DFT results

1. Ta$_{2}$PdTe$_{6}$ (C2/m, no. 12): r2SCAN+rVV10 E_above_hull 18 meV atom⁻¹